DFT results

Formula, Symmetry, Case, Method, Remark, E_surf [J/m^2]
Ti4CoPd (110) surface, P4/mmm, 8.5 Å film, HSE06, doubtful: it includes the strain energy of another functional's geometry, 1.98
Pd5Se (010) surface, C2/m, 6.5 Å film, HISS, doubtful: it includes the strain energy of another functional's geometry, 0.95
Cs2In2As2O (110) surface, C2/m, 12.1 Å film, PBEsol, -, 0.43
Ti2Fe3Pt4 (001) surface, C2/m, 15.3 Å film, EAM (force field), -, 2.48
lutetium dodecaboride (LuB12), Fm-3m, "(001) surface plane, 11.1 Å film", rev-vdW-DF2, doubtful: it includes the strain energy of another functional's geometry, 4.09
MnAu4Ag (101) surface, P4/mmm, 6.3 Å film, PBEsol, not the ground state, 1.43
NaCoF3 (100) surface, Pnma, 8.4 Å film, PET-OMat-S (machine-learned potential), not the ground state, 0.54
Ca2CdSb2, Cmc21, "(010) surface, 8.6 Å film", r2SCAN+SOC, doubtful: it includes the strain energy of another functional's geometry, 0.62
Ca3YZr2N6 (010) surface, C2/m, 5.0 Å film, HISS, doubtful: it includes the strain energy of another functional's geometry, 2.53
WTiSi2 (100) surface, Pmn2_1, 4.0 Å film, LDA, doubtful: it includes the strain energy of another functional's geometry, 2.30
Pb2SeTe, P4/nmm, "(001) surface, 12.6 Å film", PBEsol, -, 0.20
MoNi2Zn (110) surface, P4/mmm, 9.3 Å film, r2SCAN+rVV10, -, 2.74
SrScHfPt2 (100) surface, I-4m2, 6.8 Å film, MACE-MPA-0 (machine-learned potential), -, 1.11
Nb2Ru (001) surface, I4/mmm, 4.8 Å film, PBEsol, -, 3.17
Cu4Zn3Al2 (10-10) surface, P-3m1, 14.3 Å film, r2SCAN, "doubtful: the cells may differ in a second way, such as a distortion that only some of them made, so their differences needn't come from the stated change", 1.26
Fe3Ni2 (100) surface, Pmna, 8.0 Å film, r2SCAN+rVV10, doubtful: it includes the strain energy of another functional's geometry, 2.64
InSn2Te4, I-42d, "(110) surface, 7.4 Å film", PET-OMat-S (machine-learned potential), -, 0.19
Au2AgIn (100) surface, I-4m2, 10.2 Å film, PBEsol, -, 1.04
L1₂-ordered Pd3Ag (111) surface, -, 4.5 Å film, r2SCAN, -, 1.40
Ta2CoAl3 (10-10) surface, P6_3/mmc, 4.4 Å film, PBEsol, -, 2.34
SrLa2SnO6 (001) surface, P2_1/c, 9.0 Å film, HSE06, -, 0.88
NbWPd2Si2, P21/m, "(010) surface, 3.7 Å film", HSE06, doubtful: it includes the strain energy of another functional's geometry, 2.13
TlCdSbBr6 (11-20) surface, P312, 14.3 Å film, HSE06, -, 0.06
La5SnTe4 (100) surface, I4/m, 10.2 Å film, HSE03, doubtful: it includes the strain energy of another functional's geometry, 0.68